{"formula": "CaS", "sg": "I4/mmm", "case": "neutral missing sulfur atom (v_S), -1.5% biaxial (001) strain, 32-atom supercell, Ca-rich conditions", "xc": "MACE-MPA-0+D3(BJ) (machine-learned potential)", "formation energy [eV]": 0.3}
{"formula": "HfZrN2", "sg": "P4/mmm", "case": "neutral missing nitrogen atom (v_N) (next to 4 Hf and 2 Zr), 32-atom supercell, elemental reference states", "xc": "PBEsol", "formation energy [eV]": 3.5}
{"formula": "In2Zn3S6", "sg": "P3m1", "case": "neutral missing indium atom (v_In) (6-fold site), 33-atom supercell, elemental reference states", "xc": "optB88-vdW", "remark": "doubtful: it includes the strain energy of another functional's geometry", "formation energy [eV]": 4.4}
{"formula": "SnZrHfSe6", "case": "neutral missing hafnium atom (v_Hf) in a sheet, 36-atom supercell, elemental reference states", "xc": "PBEsol", "formation energy [eV]": 7.2}